Simulation summary

- amorphous 40.8In$_2$O$_3$-59.2SnO$_2$ (mol%): r2SCAN+rVV10 (remark: a learned potential made the glass) Cahill minimum lattice thermal conductivity at 300 K 0.91 W/mK, high-temperature minimum thermal conductivity (Cahill model) 1.0 W/mK, longitudinal sound velocity 5.07 km/s, transverse sound velocity 2.54 km/s
- amorphous 69.5Al$_2$O$_3$-30.5ZrO$_2$ (mol%): r2SCAN+rVV10 (remark: a learned potential made the glass) density 3.770 g/cm3, elastic modulus (E) 166.365 GPa, cation coordination number (mean) 5.000, mean nearest-neighbour bond distance 1.892 angstrom, formation energy E$_f$ -3.310 eV atom⁻¹
- amorphous Fe85B10C5: r²SCAN (remark: a learned potential made the glass; some cells are partly ordered) density 7.43 g/cm3
- a-Y$_{40}$O$_{60}$, H on the O site (H$_{O}$), mean of the individual site values: HSE06 (remark: this method missed its lab check; a learned potential made the glass; only 2 of 6 sites gave a value) +1 → 0 charge transition level above the valence band top, atoms fixed in the relaxed structure of charge state +1 5.51 eV, E$_{CBM}$ − ε$_{vert}$(+1→0) -0.26 eV, 0 → -1 charge transition level above the valence band top, atoms fixed in the relaxed structure of charge state 0 5.21 eV, E$_{CBM}$ − ε$_{vert}$(0→-1) -0.08 eV
- amorphous 75.8SiO$_2$-24.2Y$_2$O$_3$ (mol%): r2SCAN+rVV10 (remark: a learned potential made the glass) density 3.54 g/cm3
- amorphous 74.3HfO$_2$-13.8Nb$_2$O$_5$-6Sc$_2$O$_3$-6ZrO$_2$ (mol%): r2SCAN+rVV10 (remark: a learned potential made the glass) harmonic vibrational heat capacity per unit mass at 100 K 0.135 kJ/(kg K), harmonic vibrational heat capacity per unit mass at 150 K 0.205 kJ/(kg K), harmonic vibrational heat capacity per unit mass at 200 K 0.259 kJ/(kg K), harmonic vibrational heat capacity per unit mass at 250 K 0.300 kJ/(kg K), harmonic vibrational heat capacity per unit mass at 300 K 0.330 kJ/(kg K), harmonic vibrational heat capacity per unit mass at 400 K 0.369 kJ/(kg K)
- a-As$_{21}$Se$_{67}$S$_{12}$: r²SCAN (remark: a learned potential made the glass) static relative permittivity ε$_r$ 8.644
- amorphous 30.4Ga$_2$O$_3$-29.6In$_2$O$_3$-40SnO$_2$ (mol%): r2SCAN+rVV10 (remark: a learned potential made the glass) density 6.194 g/cm3, elastic modulus (E) 110.767 GPa, cation coordination number (mean) 5.263, mean nearest-neighbour bond distance 2.040 angstrom, formation energy E$_f$ -1.853 eV atom⁻¹